crystal	system	theory	remark	result
bare Ge(100)-p(2×2) surface with asymmetric dimers	recoil ejection of Ge from the surface, kick along the outward normal to the Ge atom, which has 4 Ge-Ge bonds to the surface and lies 1.62 Å below the highest atom, 1.28 nm² cell at 0 K, one trajectory after a recoil of 9.06 eV	r²SCAN molecular dynamics	-	kinetic energy of the Ge along the normal (at 102.8 fs) 2.09 eV; kinetic energy of the Ge along the normal (at 125.41 fs) 1.42 eV; kinetic energy of the Ge along the normal (at 152.13 fs) 0.91 eV; kinetic energy of the Ge along the normal (at 189.4 fs) 0.54 eV; kinetic energy of the Ge along the normal (at 237.26 fs) 0.33 eV
decomposition of surface-bound CH$_3$CH(CH$_3$)OH to surface-bound CH$_3$C(CH$_3$)OH and hydrogen adatom on W(110)	-	rev-vdW-DF2	not checked against measurements	reaction energy (each species adsorbed separately) -0.31 eV
gas-phase reaction Ru(thd)3 → Ru(thd)2 + thd	thd: 2,2,6,6-tetramethyl-3,5-heptanedionato	a collision-limit estimate on PBE0-D3(BJ)	not checked against measurements	log10 of an upper bound on the high-pressure rate constant in s⁻¹ (200 °C) -13.9; log10 of an upper bound on the high-pressure rate constant in s⁻¹ (300 °C) -7.5; log10 of an upper bound on the high-pressure rate constant in s⁻¹ (400 °C) -3.0
gaseous B(CO)	name: carbonylboron	PBE0-D3(BJ)//ωB97X-D3(BJ)	-	electronic energy of the doublet relative to the quartet 0.56 eV
Cu2O(100) with 5.6 bridging OH per nm² (a model of copper's native oxide)	reaction Ru(EtCp)2 → C14H17Ru* + H* (by C-H scission; Ru(EtCp)2 = bis(ethylcyclopentadienyl)ruthenium) at a full inhibitor layer of butylphosphonic acid (bound by BuPO3H2 + OH* → PC4H10O3* + H2O; 5.6 per nm²), less one molecule per cell,, 1.43 nm² cell	rev-vdW-DF2//r²SCAN+rVV10	not checked against measurements; a surface atom is drawn up, over an unknown barrier; from a constrained structure, not a true saddle; the reference layer relaxed to a lower form	transition-state energy (relative to the separated reactants) 2.92 eV; activation barrier (from the adsorbed state) 3.56 eV; shift of the transition-state energy by the inhibitor (inhibited less uninhibited surface, each at its best site) 2.22 eV
SiMe3(OMe) adsorbed on amorphous SiO2 with 4.1 Si-CH3 per nm²	coverage 0.69 per nm², intact	r²SCAN+rVV10	not checked against measurements; one small patch, and a learned potential made the glass	adsorption energy (negative if bound) -0.56 eV
amorphous SiBCN with 8% H (modelled as Si28B24N54C8H10)	reaction Si-N + H2 → Si-H + H-N of one molecule with one Si-N bond, at one 1.86 Å bond picked for a low transition state, with the attacked Si bonded to 3 N and 1 C, and the leaving N to 3 Si at angles of 107° and 119° to the bond, in the product	r²SCAN+rVV10	the glass is a bond-switching model	Bader charge of the attacked Si 2.90 e; Bader charge of the leaving N -1.94 e; Bader charge of the molecule's attacking H -0.67 e; Bader charge of the transferred H 0.42 e
Rh(acac)2 → Rh(CH$_3$C(O)CHC(CH$_2$)O)(acac) + H (all species adsorbed on Rh(211))	acac: acetylacetonate	harmonic transition-state theory on r²SCAN+rVV10//rev-vdW-DF2	the same calculation in rev-vdW-DF2 missed its lab check on barriers; the slab's lower magnetic state isn't used	log10 of the forward rate constant in s⁻¹ (200 °C) 9.3; log10 of the forward rate constant in s⁻¹ (300 °C) 9.5; log10 of the forward rate constant in s⁻¹ (400 °C) 9.7; log10 of the backward rate constant in s⁻¹ (300 °C, per site at unit coverages) 4.6
interstitial H in amorphous In-Ga-Zn oxide (In:Ga:Zn = 1:2:1)	mean over 10 sites with 1 Ga + 1 Zn around the site	HSE06	a learned potential made the glass; probably too shallow; leaves out levels buried in the valence band	filled Kohn-Sham level of H relative to the conduction band minimum (charge -1) -2.35 eV
aqueous conversion of [Cu(NCS)(H2O)5]⁺ (octahedral, doublet, ligand bound by 1 N) to [Cu(NCS)(H2O)4]⁺ (square pyramidal, doublet, ligand bound by 1 N)	balanced by liquid water; ligand, in any protonation state: thiocyanate	r²SCAN-D4/SMD//B3LYP-D4 with no outer waters	not checked against measurements	standard Gibbs energy change at 25 °C 3.7 kJ/mol
H diffusion into the Si-terminated (112) surface of tetragonal MoSi$_2$	1.2 H atoms/nm², from its most stable site on the surface to that up to 2.15 Å deep, no tunneling	BEEF-vdW + harmonic transition-state theory on rescaled rev-vdW-DF2 geometries and vibrations	not checked against measurements	log10 of the rate constant in s⁻¹ (200 °C) -6.8; log10 of the rate constant in s⁻¹ (300 °C) -3.3; log10 of the rate constant in s⁻¹ (400 °C) -0.9
second activated complex formed as HF splits the silicon–oxygen bond of Si(OH)$_2$F-OSi(OH)$_3$ (a cluster mimicking SiO$_2$) in aqueous solution	3 further explicit waters, etchant at 1 mol/L, associative path; at this point: H transfer	B3LYP-D4/C-PCM	-	Si-O distance (bond to the leaving group) 1.821 Å; magnitude of the imaginary frequency 531 cm-1
individual Na atom on a free-standing graphene membrane with one C vacancy, its 3 undercoordinated neighbours replaced by N	-	r²SCAN+rVV10	not checked against measurements	barrier to pass through the sheet from where it lands 4.54 eV
anatase (TiO$_2$)	Fe$_{\mathrm{Ti}}$ defect, charge -2, spin 2, about D2d symmetry, nucleus: Ti with 6 O at 1.87 to 2.02 Å, 3.02 Å from the atom with the most spin, mean of 4 alike	PBEsol on HSE06 geometries	-	net spin on the atom (in its Voronoi cell) -0.004 electrons
rutile TiO$_2$ with 4 Ti replaced by Ga and 2 oxygen vacancies in a supercell of 8 formula units	lowest arrangement found, stress-free, space group P1, the ideal rutile cell's axes a ≤ b	PBEsol on r²SCAN+rVV10 geometries	not checked against measurements; the rutile cell is probably only metastable	mean Born effective charge of O along a -2.40 e; mean Born effective charge of O along b -2.46 e; mean Born effective charge of O along c -2.75 e
antipolar orthorhombic (Pbca) Hf0.5Zr0.5O2 with Y on 6.25% of the cation sites and compensating vacancies on 1.56% of the O sites	clamped to the polar phase's (111) plane at -1% biaxial strain, in its own lowest orientation, one quasi-random Hf15Zr15Y2O63 cell	r²SCAN+rVV10	not checked against measurements	energy relative to the polar Pca21 film -13.3 meV per formula unit